Calculations on triclinic Nb8AuLi3O22 (P1, #1) with r2SCANh yield a calculated electronic band gap of 2.72 eV.
With r2SCANh, we obtain for trigonal Bi2Mg2Ba (P-3m1, #164) a calculated electronic band gap of 1.42 eV.
Calculations on Ag3InAl2Se6 (I-4) with HSE06+D3 yield a calculated electronic band gap of 1.91 eV.
Measurements on ZnCu2SiSe4 (Pc) find a band gap of 2.22 eV (wurtz-kesterite, direct). With HSE06, we obtain for wurtz-kesterite ZnCu2SiSe4 a calculated electronic band gap of 2.07 eV.
With r2SCAN, we obtain for triclinic Mo2La2O9 (P1, #1) a calculated electronic band gap of 3.11 eV.
Calculations on Ba3Sc2O6 (I4/mmm) with HSE06 yield a calculated electronic band gap of 3.43 eV.
Calculations on trigonal K3I2Br (P-3m1, #164) with HSE06 yield a calculated electronic band gap of 4.94 eV.
With G0W0 with spin-orbit coupling, we obtain for monoclinic Ca4LaO10B3 (Cm, #8) a calculated electronic band gap of 7.19 eV.
With HSE06, we obtain for TlHP2O7 (P21/c) a calculated electronic band gap of 3.92 eV.
With HSE06, we obtain for cubic Sc5Y3O12 (Ia-3d, #230) a calculated electronic band gap of 5.66 eV.
Calculations on trigonal Al4Ga2O9 (P-3c1, #165) with HSE06 yield a calculated electronic band gap of 6.60 eV.
Calculations on orthorhombic WK2Se4 (Pnma, #62) with DD-r2SCANH with spin-orbit coupling yield a calculated electronic band gap of 2.36 eV.
With HSE06, we obtain for orthorhombic Cd3Ba4Li2P6 (Cmcm, #63) a calculated electronic band gap of 1.09 eV.
With r2SCAN+U, we obtain for monoclinic WCoSr2O6 (C2/m, #12) a calculated electronic band gap of 2.50 eV.
With r2SCAN, we obtain for tetragonal CdPr2Si2 (P4/mbm, #127) (remark: 4f levels left out) a calculated electronic band gap of 0.00 eV.
Calculations on orthorhombic SiSeS (Ima2, #46) with r2SCAN+rVV10 yield a calculated electronic band gap of 2.54 eV.